{"compound": "CH2CCH dissociation into CH2 and CHC on the Si-terminated (011) surface of IrSi (lattice axes b < a < c)", "method": "harmonic transition-state theory on optB88-vdW//rev-vdW-DF2", "remark": "the same calculation in rev-vdW-DF2 missed its lab check on barriers", "log10 of the forward rate constant in s⁻¹ (200 °C)": 0.4, "log10 of the forward rate constant in s⁻¹ (300 °C)": 2.7, "log10 of the forward rate constant in s⁻¹ (400 °C)": 4.3, "log10 of the backward rate constant in s⁻¹ (300 °C, per site at unit coverages)": 6.1}